Simulation summary

When interstitial Mg in CoSi2 [Fm-3m] is calculated with PBEsol + defect scattering theory (remark: not checked against measurements; may not be converged with the cell's size), the specific residual resistivity (dilute limit) is 1.98 μΩ cm per at.%. When P21/c ZrO₂ with 6.25% of the cations replaced by Si (in-plane lattice fixed to the polar phase's (111) plane at +2% biaxial strain, most stable orientation of this phase, one Zr₃₀Si₂O₆₄ special quasirandom structure) is calculated with LDA (remark: not checked against measurements), the shortest axis of the pseudocubic unit cell is 4.924 angstrom, the intermediate-length cell edge in the pseudocubic setting is 5.112 angstrom and the longest pseudocubic lattice parameter is 5.246 angstrom. When O-vacancy-assisted migration of O-site F in monoclinic zirconia [No. 14] (path: the lowest for long-range travel within one plane, charge +3) is calculated with r2SCAN (remark: the pair may not be bound; a rival form or path lies close; not checked against measurements), the pressure derivative of the migration barrier, dE_m/dP is -3.3 Å3, the strain derivative of the migration barrier for biaxial strain in the (001) plane (tensile positive) is 11 meV/% and the strain derivative of the migration barrier for uniaxial stress along [100] (tensile strain positive) is 17 meV/%. We ran r2SCAN+rVV10 on the band of the bend of CH bonded to two C (mixed with the bend of CH bonded to two C and Cu; the 6th highest in wavenumber of 8 such; one mode per cell) at the reacting site after the step aniline → NHPh* + H* (aniline dissociates at a bond to H) on clean Cu(111) surface (0.9 nm² supercell) (remark: such values missed their lab check in r2SCAN+rVV10; the product may have lower forms) and found that its ω_harm is 872 cm^-1. We ran rev-vdW-DF2 on Ti(CH3CH(CH3)O)2 adsorbed on Si-terminated C49-TiSi2(021) (axes a < c < b) (remark: this method missed its lab check; the surface itself rearranges) and found that its ΔE_form (ref. Ti(s), CH₄(g), H₂O(g), H₂(g)) is 0.18 eV. When [As(H₂PO₄)(OH)₂] in aqueous solution (trigonal pyramidal, singlet, ligand bound by 1 phosphoryl O, protonated at phosphoryl O ×2; ligand, in any protonation state: phosphate) is calculated with ωB97M-V/SMD//B3LYP-D4 with no outer waters, the HOMO energy is -10.769 eV, the E_LUMO (possibly a diffuse state) is 0.953 eV, the implicit-solvent free energy of solvation is -156.5 kJ mol⁻¹ and the molecular electric dipole moment is 14.48 D. We ran ωB97M-V//ωB97X-D3(BJ) on the gas-phase dissociation Hf(NMe2)(OEt)⁺ → Hf(NMe2)⁺ + OEt (remark: not checked against measurements; a structure keeps a stray imaginary mode) and found that its energy of dissociation at 0 K is 5.00 eV. When Sr in place of Pb at the head-to-tail 90° domain wall on (101) in tetragonal PbTiO3 (charge 0, defect at (0, 0, 0) of the non-polar parent's cell, one defect per 89 Å² of wall) is calculated with PBEsol on r2SCAN+rVV10 geometries (remark: not checked against measurements; a lower bound), the overall activation energy for the domain wall to cross the defect, easier direction is 0.071 eV, the maximum cumulative energy rise as the domain wall passes the defect, harder direction is 0.072 eV and the domain-wall motion barrier without the defect, for the same wall area is 0.047 eV. When the reaction HCl* → Cl* + H* on Ni/Si-terminated NiSi(111) precovered with 3.5 Cl per nm² (1.16 nm² surface supercell) is calculated with harmonic transition-state theory on RPBE//rev-vdW-DF2 (remark: the layer rearranges into a higher form than its reference, and a lower one may exist), the log10(k_rev/s⁻¹) at 300 °C, per site at unit coverages is 3.7. We ran transition-state theory on CCSD(T)//PBE0-D3(BJ) on the gas-phase reaction BH2(iBu) → BH + isobutane (remark: not checked against measurements) and found that its log10 of the first-order rate coefficient at the high-pressure limit, in s⁻¹, at 200 °C is -29.1, its log10 of the first-order rate coefficient at the high-pressure limit, in s⁻¹, at 300 °C is -21.7 and its log10 of the first-order rate coefficient at the high-pressure limit, in s⁻¹, at 400 °C is -16.5. We ran HSE06 on a N atom occupying an O lattice site neighboring a N atom occupying an O lattice site in m-hafnium oxide (charge +1, spin 1/2, on the O site with 3 Hf at a mean 2.08 Å and the O site with 3 Hf at a mean 2.08 Å, about C1 symmetry, nucleus: O with 4 Hf at 2.15 to 2.26 Å, 5.03 Å from the atom with the most spin) and found that its ¹⁷O A-tensor eigenvalue of smallest magnitude is -4.40 MHz, its ¹⁷O HFC principal value Aii (second largest in magnitude) is -4.47 MHz, its ¹⁷O HFC principal value Aii (greatest in magnitude) is -7.84 MHz and its A_iso^core(¹⁷O) is 0.82 MHz. We ran PBEsol on r2SCAN geometries on slip by 1/3[-12-10] on (10-10) in Hf [P63/mmc] (under 2% tensile biaxial strain in the plane) (remark: not checked against measurements) and found that its γ_usf, relaxed parallel as well as perpendicular to the slip plane is 432 mJ/m². When an additional O atom in a-Ir₄₅Ta₅₅ (averaged over supercells, no ZPE correction) is calculated with r2SCAN (remark: not checked against measurements; a site's energy may be too low, if the glass itself settled; for H in metallic glasses such barriers are mostly above the measured ones; a learned potential made the glass), the diffusion activation energy is 2.21 eV. We ran HSE06 on a B atom occupying a Si lattice site in β-silicon nitride (most favourable atomic arrangement for each defect charge) (remark: the supercell may bias an open shell's anisotropy; it may have changed its form; not checked against measurements) and found that its Fermi level above EV at which the stable charge state changes between 0 and -1, with +2% biaxial strain in the (001) plane is 1.141 eV. We ran HSE06-D3(BJ)//r2SCAN+rVV10 on the reaction O-H* + MgCp2 → O-Mg(C5H5)* + CpH (first ligand exchange) on OH/H-terminated Si(100)-(2×1) (one of each per dimer, all OH on the same side of the dimer row) (1.18 nm² surface cell) (remark: r2SCAN+rVV10 missed its lab check on barriers; a higher saddle may lie on the way) and found that its Ea (from the adsorbed state) is 0.32 eV, its barrier height measured from the separated reactants is -0.50 eV, its E(TS) − E(adsorbed products) is 0.47 eV and its overall kinetic barrier (largest E_later − E_earlier over all pairs of states, counting desorption) is 0.32 eV. When the (0001) I1 intrinsic stacking fault in hexagonal CdS (cadmium sulfide) [No. 186] (2% in-plane biaxial compression) is calculated with HSE06 on r2SCAN geometries (remark: not checked against measurements), the planar fault energy is 4.0 mJ/m².